Task: estimate the PW6B95-D3(BJ)//ωB97X-D3(BJ) result for the gas-phase adduct of Mo(CH$_3$O)Cl$_3$ with CH$_3$OH preceding protonolysis to Mo(CH$_3$O)$_2$Cl$_2$ and HCl (2S+1 = 3) (remark: not checked against measurements).
Answer: enthalpy minus the summed enthalpies of the isolated reactants, all at 298 K -82.2 kJ mol⁻¹

Task: estimate the r²SCAN result for ZrO$_2$ in the polar orthorhombic phase (space group Pca2_1, No. 29) with uncompensated V_O on 1.56% of O sites (clamping: polar-phase (001) plane at -2% biaxial strain, orientation: lowest in energy for this phase, cell: Zr$_{32}$O$_{63}$) (remark: not checked against measurements).
Answer: energy relative to the polar orthorhombic Pca2_1 film -20.9 meV per formula unit

Task: estimate the rev-vdW-DF2 on r²SCAN+rVV10 geometries result for one H atom on free-standing monolayer 1H-MoS2 with two S vacancies, one in each face and as close as they can be (remark: barely checked against measurements).
Answer: energy released on binding the free atom at its most stable site 2.75 eV, deepest-site energy referenced to half the gas-phase H$_2$ energy, negative if favorable -0.33 eV and change in adsorption energy from the pristine sheet to the deepest site, negative if more strongly bound -1.97 eV

Task: estimate the r²SCAN ΔSCF result for a Zn atom (with a share of the trapped electrons; neighbours O at 2.04, 2.05 and 2.11 Å; nearest metal Zn at 2.58 Å; 1.67 Å from the defect) at an O vacancy (charge 0; the missing O was bonded to 3 Zn; nearest metals Zn at 1.6 Å, Zn at 1.7 Å, Zn at 2.1 Å, Zn at 3.0 Å and Zn at 3.0 Å) in amorphous In-Ga-Zn oxide (In:Ga:Zn = 1:1:4) (remark: not checked against measurements; a learned potential made the glass).
Answer: Zn 2p BE shift vs. mean Zn BE of the defect-free film -0.19 eV

Task: estimate the r²SCAN result for an O atom (bonded to 2 Ga and 1 Zn; 3.28 Å from the defect) at an O vacancy with one H 2.2 Å away (charge -1; as H on metal; the missing O was bonded to 2 Ga and 2 Zn; the metals nearest to the vacant site are Ga at 1.4 Å, Ga at 1.6 Å, Zn at 2.1 Å, Zn at 2.6 Å and Zn at 2.7 Å) in amorphous gallium zinc oxide with an atomic Ga:Zn ratio of 1:1 (remark: not checked against measurements; a learned potential made the glass; metals trap two of the electrons; without the cell's charged background, about 0.2 eV higher per unit of positive charge; with the core hole its sign may differ).
Answer: ΔE$_B$(O 1s, initial state) with respect to the pristine-film O average -0.75 eV and initial-state chemical shift of the O 1s XPS binding energy from the same atom's defect-free value -0.34 eV

Task: estimate the r²SCAN result for the V_Au–P complex in AuAl$_2$ (purple plague) (space group Fm-3m) (P neighboring 8 Al, incl. Au vacancy formation, μ_P from P2(g), μ_Au from pure Au) (remark: not checked against measurements).
Answer: solution energy E$_{sol}$ excluding zero-point energy -0.03 eV and solution energy E$_{sol}$ including zero-point energy -0.01 eV

Task: estimate the TASK result for an O vacancy with 2 N in place of 2 O beside it near the interface of amorphous Al$_2$O$_3$ on amorphous InGaZnO$_4$ (2.4 Å from interface 1 on the amorphous InGaZnO$_4$ side) (remark: one site in one model; shallow levels aren't counted; involves a charge at which two N have bonded as N2 or its anion; a nearby site is lower; a lower state of another sort isn't counted; the defect moves or rebonds away from this site; includes a wider rearrangement of the stack).
Answer: stable charge state at the VBM of amorphous InGaZnO$_4$ 6 e

Task: estimate the rev-vdW-DF2//r²SCAN+rVV10 result for the ligand transfer F* + GeCl4 → Cl* + GeFCl3, which hands Cl to a top Si atom (originally bonded to 3 N and 1 F) on (0001) surface of β-Si$_3$N$_4$ covered with 6.0 F/nm² and 6.0 NH/nm² (simulation cell with a 1.50 nm² cross-section parallel to the surface) (remark: r2SCAN+rVV10 missed its lab check on barriers).
Answer: forward activation barrier starting from the adsorbed reactant 2.40 eV, energy of the TS referenced to the separated reactants 2.06 eV, reverse barrier from the adsorbed products 1.74 eV and overall barrier including desorption (largest rise from any state to a later one) 2.40 eV

Task: estimate the B3LYP-D4/C-PCM result for Si-N bond breaking by aqueous NH$_4$⁺/HF$_2$⁻ etchant in the Si nitride model cluster SiH(OH)$_2$-NHSiH$_3$ (associative mechanism, 3 additional explicit waters, preformed etchant complex at 1 mol/L) (remark: this method missed its lab check; ωB97M-V's Si-N barriers are far below those from measured etch rates).
Answer: Gibbs free energy at 25 °C of the upper point relative to the lower point (points taken from the ωB97M-V barrier) 53.3 kJ mol⁻¹

Q: What does r²SCAN+rVV10 give for the band of the skeletal bend at CH bonded to two C and Ru (mixed with the antisymmetric Ru-C stretch of CH bonded to two C and Ru; 2 modes per cell) at the reacting site after the step RuCp2 → Ru(C5H5)* + C5H5* on Ir(111) + 1/4 ML O (fcc hollows, 2×2) (cell covering 1.0 square nanometres) (remark: such values missed their lab check in r2SCAN+rVV10; the product may have lower forms)?
A: The intensity-weighted centroid of the harmonic frequencies is 585 1/cm and the harmonic vibrational frequency upon H-to-D isotopic substitution is 517 1/cm.

Q: What does RPBE give for an intact Al–O bond close to the Al$_2$O$_3$/Ge(001) interface (0.9 Å into the amorphous Al2O3 from interface 1, the upper (001) face of Ge against Al2O3, total charge 0, reaction: Al-O + H2O → Al-OH + H-O) (remark: one path at one site in one model; an end point may not be fully relaxed; more than one step, with one saddle converged; the path dips below its start; not checked against measurements)?
A: The E$_a$ (forward) is 0.71 eV.

Q: What does r²SCAN give for Al on Zr's site next to Ta on Hf's site in HfZrO4 (space group Pc) (polar orthorhombic phase, Hf and Zr in alternate (001) planes, charge -2, atom: O with 1 Al at 1.92 Å, 1 Ta at 1.98 Å and 1 Zr at 2.21 Å, 1.9 Å from the defect)?
A: The ground-state partial charge on oxygen from Bader analysis is -1.36 e and the shift in the QTAIM atomic charge of O from its value in the defect-free crystal is -0.04 e.

Q: What does rev-vdW-DF2 give for BN (space group P63/mmc) (layered hexagonal structure, in tension along [2-1-10], other stresses relaxed)?
A: The σ$_{true}$ at 1% tensile strain is 8.14 GPa, the σ$_{true}$ at 2.5% tensile strain is 19.6 GPa, the σ$_{true}$ at 5% tensile strain is 37.0 GPa, the σ$_{true}$ at 7.5% tensile strain is 52.3 GPa, the σ$_{true}$ at 10% tensile strain is 64.8 GPa and the σ$_{true}$ at 12.5% tensile strain is 75.4 GPa.

Q: What does r²SCAN on r²SCAN+rVV10 geometries give for a surface Ti atom (bonded to 9 Ti, and to Cl and Hf of the adsorbate; 0.1 Å above the adsorbate-free surface's top heavy atom; one of 4 alike) beside reacted HfCl4 (split into Cl2Hf (on Ti) and 2 × Cl (on Ti)) on clean Ti(0001) (surface coverage 0.84 nm⁻²) (remark: other products may be lower)?
A: The initial-state Bader charge of Ti (no core hole) is 0.44 e and the Bader charge on core-ionised Ti, counting the hole's positive charge is -0.27 e.

Task: estimate the ωB97X-D3(BJ) result for the transition state of the gas-phase reaction MoH2Cp2 + Si(OCH3)(OSiH3)3 → MoH(OSi(OSiH3)3)Cp2 + CH4 (singlet path, step 1 of 2; second reactant: a molecular model of a methoxy group; surface modeled: silica).
Answer: d(C–H) for the bond formed by the reaction 1.52 Å and C-H Mayer bond order (bond formed by the reaction) 0.42

Task: estimate the PBE0-D3(BJ)//ωB97X-D3(BJ) result for the gas-phase ion-pair formation e⁻ + Fe(CO)3(PF3) → Fe(CO)3⁺ + PF3⁻ + e⁻ (remark: not checked against measurements; a ground state's spin is unsure).
Answer: E$_{th}$ (thermochemical, 0 K) 8.63 eV

Task: estimate the DD-r²SCAN result for an antimony-for-cadmium substitution in zinc-blende cadmium telluride (space group F-43m) (spin-polarized, total moment 1 μB at charge state +2 and 0 μB at charge state +1) (remark: such values missed their lab check).
Answer: ΔE$_{rel}$ at q = +2, initial geometry q = +1 0.21 eV, Huang–Rhys factor in charge state +2, starting from the geometry of charge state +1 16, ħω_eff, charge state q = +2, along the +2/+1 configuration coordinate 12 meV, ΔE$_{rel}$ at q = +1, initial geometry q = +2 0.24 eV, Huang–Rhys factor in charge state +1, starting from the geometry of charge state +2 17 and ħω_eff, charge state q = +1, along the +2/+1 configuration coordinate 13 meV

Q: What does RPBE give for Pt migration by the vacancy mechanism in W (space group Im-3m) (path: the lowest for long-range travel, on W's site, paired with a vacancy of W)?
A: The diffusion barrier is 1.69 eV.

Task: estimate the r²SCAN+rVV10 result for single Re atom on freestanding 1T-TiS$_2$ monolayer with one S vacancy in the top S layer (adsorption site on approach from below).
Answer: net Bader charge of Re 0.26 e, Hirshfeld magnetic moment of Re 0.66 μB, total magnetic moment 1.96 μB, minimum Re–S distance 2.23 Å and minimum Re–Ti distance 2.65 Å

Task: estimate the DFT-LDA result for polar orthorhombic (Pca21) Hf$_{0.5}$Zr$_{0.5}$O$_2$ with Sc on 3.12% of the cation sites and H on 1.56% of the anion sites (stress-free, one Zr$_{16}$Hf$_{15}$ScO$_{63}$H SQS, homogeneous ferroelectric reversal along the tetragonal-mediated path) (remark: the same calculation in r2SCAN+rVV10 missed its lab check; real films switch at far lower fields).
Answer: intrinsic E$_c$ from the steepest slope of the path (forward) 13.8 MV/cm and E$_c$,int from the path's maximum slope, backward direction 13.6 MV/cm

Q: What does r²SCAN ΔSCF give for a random atom in amorphous indium zinc oxide with an atomic In:Zn ratio of 1:2 (pristine) (remark: not checked against measurements; a learned potential made the glass)?
A: The 1σ scatter in ΔE$_B$(Zn 2p) over 14 sites is 0.22 eV, the ΔE$_B$(Zn 2p) relative to the Zn average in the defect-free film (mean of the 9 sites coordinated to 4 O) is 0.07 eV and the ΔE$_B$(Zn 2p) relative to the Zn average in the defect-free film (mean of the 3 sites coordinated to 5 O) is -0.04 eV.

Task: estimate the r²SCAN+rVV10//rev-vdW-DF2 result for Al(CH3CH(CH2)CH3)2(N(CH3)2) adsorbed on Al-terminated D023-ZrAl3(110) (remark: the same calculation in rev-vdW-DF2 missed its lab check; some starts fell apart, so it may be short-lived).
Answer: adsorption energy E$_{ads}$ (negative = bound) -2.14 eV and formation energy w.r.t. Al(s) + CH$_4$(g) + NH$_3$(g) + H$_2$(g) 5.49 eV

Task: estimate the RPBE//r²SCAN+rVV10 result for the etch step (*Ge)2(*GeH)Ge(SH) + HBr(g) → (*Ge)2GeBr(SH) + *GeH2 (HBr breaking the Ge-Ge dimer bond) on Ge(100)-(2×1), with one SH and one H on each dimer, and every SH on the same side of the row (at a site where one Ge atom starts bonded to S at 2.26, Ge at 2.45, Ge at 2.46, Ge at 2.50 Å, 1.28 nm² cell) (remark: not checked against measurements).
Answer: E$_{ads}$ of the reactant prior to reaction (more negative = stronger binding) 0.00 eV, E(product) − E(separated reactants) 0.71 eV and best-site reaction energy, ΔE$_r$, with the separated reactants as the zero of energy 0.35 eV

Task: estimate the LAK on r²SCAN geometries result for Al-substituted GaN (P63mc, Ga-site dopant fraction 6.25%, dopant concentration 2.7×10²¹ cm⁻³) (neutral dopants arranged periodically, fixed undoped r2SCAN cell, without spin-orbit interaction) (remark: not checked against measurements).
Answer: rms electron–impurity matrix element times supercell volume at momentum transfer 0.61 Å⁻¹, 1.21 eV from the band edge 20 eV Å³